Simulation summary

| Compound | Symmetry | Case | Functional | Remark | Result |
|---|---|---|---|---|---|
| In2Ga4PSb5 | P3m1 | - | HSE06 | - | computed band gap 0.22 eV |
| MoHf₂S₆ | R-3 | - | r2SCAN-L | - | computed band gap 0.00 eV |
| CsNaMg₂P₂ | P4mm | - | PET-MAD-S 1.6+D3(BJ) (machine-learned potential) | - | volume 26.2 Å³ per atom |
| Mg4Zn3O7 | I4/mmm | - | PET-OMAD-S (machine-learned potential) | - | lowest optical phonon at the zone centre (negative if imaginary) 94.52 cm⁻¹; mean lattice thermal conductivity at 300 K 9.344 W/(m K); lattice thermal conductivity across the c axis at 300 K 10.79 W/(m K); mean lattice thermal conductivity at 300 K with a single isotope of each element 9.519 W/(m K) |
| W₂TaB₂ | P4/mbm | - | PBEsol | without LO-TO splitting | top optical phonon 592 cm⁻¹ |
| V3Mo2 | R-3m | -1.5% uniaxial strain along [0001] | HSE06 | - | computed band gap 0.00 eV |
| AuCuAl2Se4 | I-4 | +3.38% shear strain between [100] and [001] | SevenNet-0 (machine-learned potential) | - | lowest optical phonon at the zone centre (negative if imaginary) 18.72 cm⁻¹ |
| ScPt₂Al₃ | P6/mmm | - | PBEsol | - | energy of formation -0.91 eV per atom |
| TiCu2Si | F-43m | - | HSE06 | - | energy of formation -0.18 eV per atom |
| Re₂CoZn | P4mm | - | WC | - | net moment 0.22 μB per atom |
| LiVS₃ | Cm | - | PBEsol | doubtful | static permittivity 10.2 |
| CuAl₄ | R-3m | - | HSE06 | - | computed band gap 0.00 eV |
| In₂GaNSb₂ | P-4m2 | - | LDA | doubtful: it includes the strain energy of another functional's geometry | energy of formation 0.05 eV per atom |
| CsAuS | Cmcm | - | PBEsol+D3(BJ) | - | energy of formation -0.79 eV per atom |
| W₃Ge₄Si₂ | C222 | - | AM05 | - | energy of formation -0.10 eV per atom |
| Li4AgNI2 | Immm | - | PET-MAD-S 1.6 (machine-learned potential) | - | shear modulus (Hill average) 12.48 GPa; Young's modulus (Hill average) 32.61 GPa; Poisson's ratio (Hill average) 0.306; longitudinal speed of sound in a polycrystal 3.362 km/s; transverse speed of sound in a polycrystal 1.777 km/s; elastic Debye temperature 213.8 K |
| V2Ru2Co3Pt | Fmmm | - | AM05 | doubtful: it includes the strain energy of another functional's geometry | energy of formation -0.21 eV per atom |
| Mg2CuSn | P4/mmm | - | vdW-DF3-opt2 | - | volume 19.4 Å³ per atom |
| ZrSnS₄ | P2/m | - | rev-vdW-DF2 | - | volume 23.0 Å³ per atom |
| AuNi₇ | Fm-3m | - | r2SCAN | - | density 10.94 g/cm³; mean distance to the nearest neighbour 2.536 Å; lattice constant a 7.173 Å; mean distance from the Au site to its 12 nearest neighbours 2.536 Å |
| MoSSe | P2₁/m | - | LDA | doubtful: it includes the strain energy of another functional's geometry | energy of formation -0.77 eV per atom |
| ScCuSi | P6₃/mmc | - | PBEsol | - | density of states within about 0.2 eV of the Fermi level 0.470 states/eV per atom; shear modulus (Hill average) 73.27 GPa; Young's modulus (Hill average) 181.3 GPa; elastic constant C11 260.1 GPa; elastic constant C12 82.14 GPa; elastic constant C13 74.72 GPa |
| TiO | P-62m | - | rSCAN | - | density of states within about 0.2 eV of the Fermi level 0.115 states/eV per atom |
| GaAl₅P₆ | P-4m2 | at 2 GPa | M08-SO | - | computed band gap 4.03 eV |